Computed values

NiPt6In (space group P4/mmm) / GGA-PBEsol / density of states N(E) averaged over approximately E_F ± 0.2 eV 1.236 states/eV per atom
AgBaCl₆ (space group R3̄m, rhombohedral) / r2SCAN-L / density of states N(E) averaged over approximately E_F ± 0.2 eV 0.378 states/eV per atom
Ru₇Ti₂ (space group Fmmm, orthorhombic) / GGA-PBEsol / density of states N(E) averaged over approximately E_F ± 0.2 eV 1.260 states/eV per atom
Al₃CoHf₂ (space group Cmmm, orthorhombic), on the lattice of Ti2CoAl3 / PBEsol+SOC / density of states N(E) averaged over approximately E_F ± 0.2 eV 0.719 states/eV per atom